Calculated properties

| Crystal | Space group | Method | Result |
|---|---|---|---|
| ZrTi2Te | #63 | r2SCAN | Zr 4d electron count per atom (filled states) 3.4; DOS-weighted average of E − E_F over occupied Zr 4d states -2.35 eV; Ti 3d electron count per atom (filled states) 3.0; DOS-weighted average of E − E_F over occupied Ti 3d states -1.40 eV; Te 5s electron count per atom (filled states) 1.6; DOS-weighted average of E − E_F over occupied Te 5s states -13.48 eV |
| ZrPdPtZn | #216 | r2SCAN | Zn 3d electron count per atom (filled states) 10; DOS-weighted average of E − E_F over occupied Zn 3d states -7.39 eV |
| C14H18CuIN4S2 | #15 | r²SCAN+rVV10 | N 2p electron count per atom (filled states) 3.5; N 2p-band center vs. VBM (occupied states) -5.20 eV; H 1s electron count per atom (filled states) 0.6; H 1s-band center vs. VBM (occupied states) -6.08 eV; Cu 3d electron count per atom (filled states) 9.7; Cu 3d-band center vs. VBM (occupied states) -0.91 eV |
| Hf2WFe5B2 | #127 | r2SCAN | Hf 5d electron count per atom (filled states) 3.1; DOS-weighted average of E − E_F over occupied Hf 5d states -3.04 eV; W 5d electron count per atom (filled states) 4.9; DOS-weighted average of E − E_F over occupied W 5d states -3.53 eV; Fe 3d electron count per atom (filled states) 6.9; DOS-weighted average of E − E_F over occupied Fe 3d states -2.16 eV |